{"formula": "fluorite calcium fluoride", "case": "diffusion of interstitial Ag, path: the lowest for long-range travel, charge +1", "xc": "HSE06", "remark": "depends on the cell's size; an unconfirmed saddle; not checked against measurements", "lowest principal value of the elastic dipole difference, saddle point minus orientation-averaged ground state (positive = expansive) [eV]": -1.2, "ΔP2 (ΔP1 ≤ ΔP2 ≤ ΔP3), principal values of the saddle-point elastic dipole minus the orientation-averaged ground-state dipole, positive = expansive [eV]": 8.2, "largest principal value of the saddle-point elastic dipole tensor relative to the orientationally averaged ground-state dipole tensor (positive for lattice expansion) [eV]": 12.7}
{"formula": "Al(CH3)3/Al3Ta(110) (Al termination, CH3O precoverage 8.6 nm⁻²)", "case": "in-plane cell area 1.4 nm²", "xc": "rev-vdW-DF2", "remark": "this method missed its lab check on clean surfaces; an adsorbed state may be short-lived; the layer has a lower arrangement that the search missed", "adsorption energy E_ads (negative = bound) [eV]": -0.46}
{"formula": "bimolecular oxidative-addition reaction between Ru(C6H6)(g) and HF(g) producing RuH(C6H6)F(g)", "xc": "ωB97X-D3(BJ)", "charge on the ruthenium centre in the product by Hirshfeld partitioning [e]": 0.38}
{"formula": "surface reaction of acac ligands with adsorbed H2O to adsorbed Hacac and OH on Ir(100)", "case": "Hacac: acetylacetone (enol), acac: acetylacetonate", "xc": "optB88-vdW//rev-vdW-DF2", "remark": "not checked against measurements", "ΔrE for separately adsorbed species [eV]": -0.31}
{"formula": "InGaZnO4", "sg": "P2/m", "case": "W on In's site next to a vacancy of Ga, with its cations ordered, on the In site with 6 O neighbours at a mean 2.19 Å, net spin 1 μB at charge +1 and 0 μB at charge 0, in a metastable form at charge +1", "xc": "r2SCAN", "remark": "the same atoms are lower as another defect; this method missed its lab check", "(+/0) level relative to the valence band maximum [eV]": 0.28, "(+/0) level's depth below the conduction band minimum [eV]": 1.51}
{"formula": "antipolar Pbca phase of HfO2 with Si and Sn substituted on 6.25% and 6.25% of the cation sites, respectively", "case": "zero pressure, one Hf28Si2Sn2O64 SQS", "xc": "r²SCAN+rVV10", "effective coordination number around O": 3.2, "average first-shell bond length of O [Å]": 2.086}
{"formula": "TiN", "sg": "Fm-3m", "case": "cleavage through a sheet of Mo on Ti sites in the (100) plane, 2.79 Mo per nm² or 1 per 4 primitive cells of the plane, neutral cell, cut between atomic planes 2.12 Å apart, with Ti and N outermost on both sides", "xc": "PBEsol on rescaled r²SCAN geometries", "remark": "not checked against measurements", "segregation energy per Mo atom from the bulk to the relaxed fracture surface (negative for an embrittler) [eV]": -0.06, "change in relaxed work of separation ΔW_sep/W_sep,0 relative to the pure crystal [%]": -0.9, "relaxed work of separation W_sep (both surfaces combined) [J m⁻²]": 2.95}
{"formula": "non-centrosymmetric orthorhombic Pca21 Hf0.5Zr0.5O2 co-substituted with N on 3.12% of the anion positions and F on 3.12% of the anion positions", "case": "zero stress, single Hf16Zr16O60N2F2 SQS, lowest-energy unconstrained switching path found, 32 f.u. reversed", "xc": "PBEsol", "remark": "not checked against measurements", "transition-state energy for polarization switching, relative to the initial polar state [meV per formula unit]": 57.6}